| formula | symmetry | system | method | computed E_gap [eV] |
|---|---|---|---|---|
| TiZrCN | R3m, #160 | -0.8% uniaxial strain along [1-100] | HSE06 hybrid DFT | 0.0 |
| ordered Zr1.5Ti0.5VGe2 | Amm2, #38 | - | r2SCAN meta-GGA | 0.0 |